DFT results

1. YCu₄Ga₈ (space group C2/m), V(Cu) (q = 0) defect, supercell size: 26 atoms: optPBE-vdW density of states within about 0.4 eV of the Fermi energy 0.308 states/eV per atom
2. Ca3SeC3 (space group P-6m2), (11-20) surface, 10.1 Å film: HSE surface energy 0.89 J m-2
3. Zr₂Ti₂CuAg (space group Pm): PET-OMat-S (machine-learned potential) excess enthalpy over a mechanical mixture of I4mm ZrTiAg and I4mm ZrTiCu 22.44 meV per atom
4. Ti₅Co₆Cu (space group C2/m), V(Co) (q = 0) defect (14-fold site), 24-atom cell, μ_i = μ_i(pure element): HSE (remark: doubtful: it includes the strain energy of another functional's geometry) E_form 0.58 eV